Simulation summary

compound; space group; method; volume per atom [A^3/atom]
monoclinic GaBa2LiS4; P2_1/m; r²SCAN+rVV10; 24.7